Calculated properties

Within r²SCAN-D4/SMD//B3LYP-D4 with no outer waters and a literature proton hydration energy, [VO(C2HO4)(OH)(H2O)2]⁺(aq) = [VO(C2O4)(OH)(H2O)2](aq) + H⁺(aq) (ligand, in any protonation state: oxalate) (remark: the same calculation in ωB97M-V/SMD missed its lab check; the method's mean absolute error on like measurements is 4.0 log units) is found to have an acidity constant pK_a at 25 °C of -11.5.

Within LC-ωPBE-D3(BJ)/SMD//B3LYP-D4 with no outer waters and a literature proton hydration energy, [MnF(H2O)5]⁺(aq) = [MnF(OH)(H2O)4](aq) + H⁺(aq) (remark: the same calculation in ωB97M-V/SMD missed its lab check; the method's mean absolute error on like measurements is 4.1 log units) is found to have an acidity constant pK_a at 25 °C of 14.7.

Within r²SCAN-D4/SMD//B3LYP-D4 with 12 explicit outer waters, the acid dissociation equilibrium [Ni(H2O)6]³⁺ ⇌ [Ni(OH)(H2O)5]²⁺ + H⁺ in water (remark: the same calculation in ωB97M-V/SMD missed its lab check; the method's mean absolute error on like measurements is 2.6 log units; a ligand is largely a radical, so the oxidation state is only formal) is found to have an acidity constant pK_a at 25 °C of 4.0.

[Ni(C6H4O2)(H2O)4] = [Ni(C6H4O2)(OH)(H2O)3]⁻ + H⁺ in aqueous solution (ligand, in any protonation state: catecholate) was studied in PBE0-D3(BJ)/SMD//B3LYP-D4 with no outer waters and a literature proton hydration energy (remark: the same calculation in ωB97M-V/SMD missed its lab check; the method's mean absolute error on like measurements is 4.1 log units; a structure keeps a stray imaginary mode), where its acidity constant pK_a at 25 °C equals 16.0.

Within r²SCAN-D4/SMD//B3LYP-D4 with 12 explicit outer waters, the reaction [Pb(H2PO4)(H2O)4]⁺ ⇌ [Pb(HPO4)(H2O)3] + H2O + H⁺ in aqueous solution (ligand, in any protonation state: phosphate) (remark: the same calculation in ωB97M-V/SMD missed its lab check; the method's mean absolute error on like measurements is 2.6 log units) is found to have an acidity constant pK_a at 25 °C of 1.5.

the acid dissociation equilibrium [CeCl(H2O)7]³⁺ ⇌ [CeCl(OH)(H2O)6]²⁺ + H⁺ in water was studied in r²SCAN-D4/SMD//B3LYP-D4 with 12 explicit outer waters (remark: the same calculation in ωB97M-V/SMD missed its lab check; the method's mean absolute error on like measurements is 2.6 log units), where its acidity constant pK_a at 25 °C equals -0.3.

the aqueous equilibrium [Ce(C6H4O2)(H2O)6]⁺ ⇌ [Ce(C6H4O2)(OH)(H2O)4] + H2O + H⁺ (ligand, in any protonation state: catecholate) was studied in ωB97M-V/SMD//B3LYP-D4 with 12 explicit outer waters (remark: this method missed its lab check; the method's mean absolute error on like measurements is 1.6 log units), where its acidity constant pK_a at 25 °C equals 12.6 and its standard-state reaction Gibbs free energy (25 °C) equals 72.0 kJ/mol.

[Sn(OH)4(H2O)2] = [Sn(OH)5(H2O)]⁻ + H⁺ in aqueous solution was studied in ωB97M-V/SMD//B3LYP-D4 with 12 explicit outer waters plus a DLPNO-CCSD(T) correction found without them (remark: the same calculation in ωB97M-V/SMD missed its lab check; the method's mean absolute error on like measurements is 1.9 log units), where its acidity constant pK_a at 25 °C equals 6.4.

Within PBE0-D3(BJ)/SMD//B3LYP-D4 with 12 explicit outer waters, the aqueous equilibrium [Mn(OH)3(H2O)2]⁻ ⇌ [Mn(OH)4]²⁻ + H2O + H⁺ (remark: the same calculation in ωB97M-V/SMD missed its lab check; the method's mean absolute error on like measurements is 2.2 log units) is found to have an acidity constant pK_a at 25 °C of 11.3.

the aqueous protolytic equilibrium [Ni(C2H3N3)(H2O)5]²⁺ ⇄ [Ni(C2H2N3)(H2O)5]⁺ + H⁺ (ligand, in any protonation state: 1,2,4-triazole) was studied in PBE0-D3(BJ)/SMD//B3LYP-D4 with 12 explicit outer waters (remark: the same calculation in ωB97M-V/SMD missed its lab check; the method's mean absolute error on like measurements is 2.2 log units), where its acidity constant pK_a at 25 °C equals 4.5.

Within PBE0-D3(BJ)/SMD//B3LYP-D4 with no outer waters and a literature proton hydration energy, the aqueous equilibrium [Cu(C3H2O4)(H2O)2]⁻ ⇌ [Cu(C3H2O4)(OH)]²⁻ + H2O + H⁺ (ligand, in any protonation state: malonate) (remark: the same calculation in ωB97M-V/SMD missed its lab check; the method's mean absolute error on like measurements is 4.1 log units) is found to have an acidity constant pK_a at 25 °C of 11.0.

Within r²SCAN-D4/SMD//B3LYP-D4 with no outer waters and a literature proton hydration energy, the acid dissociation equilibrium C2H4O2S ⇌ H⁺ + C2H3O2S⁻ in aqueous solution (ligand, in any protonation state: thioglycolate) (remark: the same calculation in ωB97M-V/SMD missed its lab check; the method's mean absolute error on like measurements is 3.4 log units) is found to have an acidity constant pK_a at 25 °C of 6.1.

the aqueous protolytic equilibrium [Al(HSO4)(H2O)5]²⁺ ⇄ [Al(SO4)(H2O)5]⁺ + H⁺ (ligand, in any protonation state: sulfate) was studied in PBE0-D3(BJ)/SMD//B3LYP-D4 with 12 explicit outer waters (remark: the same calculation in ωB97M-V/SMD missed its lab check; the method's mean absolute error on like measurements is 2.2 log units; a species often fell apart among outer waters), where its acidity constant pK_a at 25 °C equals -4.4.

Within r²SCAN-D4/SMD//B3LYP-D4 with no outer waters and a literature proton hydration energy, [Cu(CH2N5)(H2O)] = [Cu(CH2N5)(OH)]⁻ + H⁺ in aqueous solution (ligand, in any protonation state: 5-aminotetrazolate) (remark: the same calculation in ωB97M-V/SMD missed its lab check; the method's mean absolute error on like measurements is 4.0 log units) is found to have an acidity constant pK_a at 25 °C of 6.8.

the dissociation of [SeO3(OH)]⁻ into [SeO4]²⁻ and H⁺ in water was studied in PBE0-D3(BJ)/SMD//B3LYP-D4 with no outer waters and a literature proton hydration energy (remark: the same calculation in ωB97M-V/SMD missed its lab check; the method's mean absolute error on like measurements is 4.1 log units), where its acidity constant pK_a at 25 °C equals 6.5.

Within ωB97M-V/SMD//B3LYP-D4 with no outer waters and a literature proton hydration energy, the reaction [Co(C3H3O4)(H2O)5]⁺ ⇌ [Co(C3H2O4)(H2O)4] + H2O + H⁺ in aqueous solution (ligand, in any protonation state: malonate) (remark: this method missed its lab check; the method's mean absolute error on like measurements is 4.1 log units) is found to have an acidity constant pK_a at 25 °C of 0.9 and a standard-state reaction Gibbs free energy (25 °C) of 4.9 kJ/mol.

[Co(H2PO4)(H2O)5]⁺(aq) = [Co(HPO4)(H2O)5](aq) + H⁺(aq) (ligand, in any protonation state: phosphate) was studied in PBE0-D3(BJ)/SMD//B3LYP-D4 with 12 explicit outer waters (remark: the same calculation in ωB97M-V/SMD missed its lab check; the method's mean absolute error on like measurements is 2.2 log units), where its acidity constant pK_a at 25 °C equals 1.9.

the aqueous equilibrium [Fe(C2H9N2)(OH)(H2O)4]³⁺ ⇌ [Fe(C2H8N2)(OH)(H2O)3]²⁺ + H2O + H⁺ (ligand, in any protonation state: ethylenediamine) was studied in ωB97M-V/C-PCM//B3LYP-D4 with no outer waters and a literature proton hydration energy (remark: the same calculation in ωB97M-V/SMD missed its lab check), where its acidity constant pK_a at 25 °C equals -6.7.

[ZrF2(OH)2(H2O)2] = [ZrF2(OH)3(H2O)]⁻ + H⁺ in aqueous solution was studied in ωB97M-V/C-PCM//B3LYP-D4 with no outer waters and a literature proton hydration energy (remark: the same calculation in ωB97M-V/SMD missed its lab check), where its acidity constant pK_a at 25 °C equals 7.0.

Within ωB97M-V/SMD//B3LYP-D4 with 12 explicit outer waters, [Ta(HPO4)(OH)3(H2O)2] = [Ta(HPO4)(OH)4(H2O)]⁻ + H⁺ in aqueous solution (ligand, in any protonation state: phosphate) (remark: this method missed its lab check; the method's mean absolute error on like measurements is 1.6 log units) is found to have an acidity constant pK_a at 25 °C of 6.8 and a standard-state reaction Gibbs free energy (25 °C) of 38.7 kJ/mol.

the aqueous equilibrium [Cu(CH2N5)(H2O)5]⁺ ⇌ [Cu(CH2N5)(OH)(H2O)3] + H2O + H⁺ (ligand, in any protonation state: 5-aminotetrazolate) was studied in PBE0-D3(BJ)/SMD//B3LYP-D4 with no outer waters and a literature proton hydration energy (remark: the same calculation in ωB97M-V/SMD missed its lab check; the method's mean absolute error on like measurements is 4.1 log units), where its acidity constant pK_a at 25 °C equals 6.8.

C5H10NO4⁺ = C5H9NO4 + H⁺ in aqueous solution (ligand, in any protonation state: L-glutamate) was studied in DLPNO-CCSD(T)/CBS//B3LYP-D4 plus ωB97M-V/SMD solvation with no outer waters and a literature proton hydration energy (remark: the same calculation in ωB97M-V/SMD missed its lab check; the method's mean absolute error on like measurements is 3.2 log units), where its acidity constant pK_a at 25 °C equals 2.5.

the aqueous protolytic equilibrium [Fe(CH3N5)(OH)(H2O)4]²⁺ ⇄ [Fe(CH3N5)(OH)2(H2O)3]⁺ + H⁺ (ligand, in any protonation state: 5-aminotetrazolate) was studied in r²SCAN-D4/SMD//B3LYP-D4 with 12 explicit outer waters (remark: the same calculation in ωB97M-V/SMD missed its lab check; the method's mean absolute error on like measurements is 2.6 log units), where its acidity constant pK_a at 25 °C equals 2.1.

Within ωB97M-V/SMD//B3LYP-D4 with no outer waters and a literature proton hydration energy, [VO(OH)2(H2O)2] = [VO(OH)3(H2O)]⁻ + H⁺ in aqueous solution (remark: this method missed its lab check; the method's mean absolute error on like measurements is 4.1 log units) is found to have an acidity constant pK_a at 25 °C of 5.5 and a standard-state reaction Gibbs free energy (25 °C) of 31.4 kJ/mol.